First-principles data

## Al2PAs (space group Cm), -1.6% biaxial strain in the (001) plane
GFN1-xTB (tight binding) results
atomic volume: 21 Å^3/atom

## Co2Cu2Al (space group Imm2), -1.5% uniaxial strain along [100]
EAM (force field) results
remark: doubtful: it relaxed to a cell whose proportions differ from the given one's by over 8%
atomic volume: 12 Å^3/atom